Q: What does WC give for C at the O position in O4SiZr [No. 141] (1 in every 24 substituted)?
A: The M_tot per cell is 2 μ_B and the largest local spin magnetic moment μ_spin is 1.160 μ_B.

Q: What does DFT (r2SCAN) give for Zn at the Al position in AlLa2Mg [No. 123] (1 in every 8 substituted)?
A: The length of lattice vector a is 3.840 Å, the cell length c is 8.019 Å, the avg. dopant–NN distance (8 neighbors) is 3.250 Å and the ΔV/V (per-atom volumes) is -0.306 %.